Calculated properties

Calculations on substitutional Ga on Ge site 7 (7 Ti and 1 Ge neighbors) in the film of the amorphous Ti₀.₅₀Ge₀.₅₀/Ge contact (sample 1) with a tunnelling model on r²SCAN (VASP, relaxed) yield a log10(ρc [Ω·cm²]) of -9.10.

With PET-MAD (a learned potential, unrelaxed), we obtain for As for Si in plane 1 (site 1, with 4 Hf and 3 Si as neighbours) at a contact of amorphous Hf0.50Si0.50 on Si, sample 2 a segregation energy ΔE_seg vs. bulk of 0.0512 eV.

With PET-MAD (a learned potential), we obtain for oxygen on Ru(0001) at -2.5% strain an Ead of O at 1/4 ML coverage of -3.44 eV, an energy of adsorption of additional oxygen from 1/4 up to 1/2 monolayer coverage of -3.29 eV, a differential O chemisorption energy (1/2 → 1 ML) of -2.19 eV and a ν(O–surface) at 1/4 ML coverage of 526 cm^-1.

Calculations on O diffusion via the O-Si⁴⁺-O path in +5.0% strained a-SiO₂ (model G, around site 62, ∠Si-O-Si = 130° and 134°) with PET-MAD (a learned potential, repeats: 2x2x1) yield a reaction energy ΔE for the diffusion step of -0.490 eV and a hopping barrier of 1.61 eV.

Calculations on As for Si in plane 5 (site 2, with 3 Ge and 1 Si as neighbours) at a contact of amorphous Ni0.50(Si,Ge)0.50 on Si0.5Ge0.5, sample 4 with r2SCAN meta-GGA yield a volume change on adding the dopant of 3.39 Å³, a remaining energy difference once the dopant is removed of 0.00060 eV and a residual volume change after dopant removal (absolute value) of 0.039 Å³.

With the mean of r²SCAN and BEEF-vdW, we obtain for O/Rh(111) (ε = -2%) an Ead of O at 1/4 ML coverage of -1.89 eV, an energy of adsorption of additional oxygen from 1/4 up to 1/2 monolayer coverage of -1.45 eV, a differential O chemisorption energy (1/2 → 1 ML) of -0.277 eV, a change in surface work function upon adsorption of 1/4 ML of 0.71 eV, a ν(O–surface) at 1/4 ML coverage of 498 cm^-1 and an energy change ΔE for reversing the order of the top two layers beneath an oxygen adlayer of 0.00 eV per atom.

With PET-MAD (a learned potential), we obtain for a Σ3(112) grain boundary in W with P at interstitial site 1 and substitutional S at the loose site, in a 2-fold supercell a mean segregation energy ΔE_seg per point defect of -1.18 eV and an excess volume of 1.06 Å.

With the mean of r²SCAN and BEEF-vdW, we obtain for O on a monolayer V skin over a Tc interlayer on V(110) an Ead of O at 1/4 ML coverage of -5.28 eV, an energy of adsorption of additional oxygen from 1/4 up to 1/2 monolayer coverage of -4.52 eV, a differential O chemisorption energy (1/2 → 1 ML) of -3.61 eV, a change in surface work function upon adsorption of 1/4 ML of -0.04 eV, a ν(O–surface) at 1/4 ML coverage of 497 cm^-1 and an energy change ΔE for reversing the order of the top two layers beneath an oxygen adlayer of 0.87 eV per atom.

With kinetic Monte Carlo on BEEF-vdW (Quantum ESPRESSO, hop ceiling: 10), we obtain for O adsorbed on monolayer Ru on Pt(111) after exposure to 30 L of O₂ at 400 K a θO of 0.71 ML.

With PET-MAD (a learned potential), we obtain for a Σ5(210) grain boundary in Mo with C in hole 1 and C in hole 2 a mean segregation energy ΔE_seg per point defect of -2.15 eV, a grain boundary excess energy of -1.16 J m⁻² and an excess volume of 0.494 Å.

With a tunnelling model on HSE06 (VASP, unrelaxed), we obtain for the phosphorus dopant occupying germanium site 6, surrounded by 7 Ti, 1 Ge and 1 Si, in the film of an a-Ti₀.₅₀(Si,Ge)0.50-on-Si₀.₅Ge₀.₅ contact (sample 4) a log10(ρc [Ω·cm²]) of -8.75.

With PET-MAD (a learned potential), we obtain for a Σ = 13 (510) CSL boundary in tungsten (second configuration) containing an impurity atom of boron in interstice 1 a mean segregation energy ΔE_seg per point defect of -3.57 eV and an excess volume of 0.314 Å.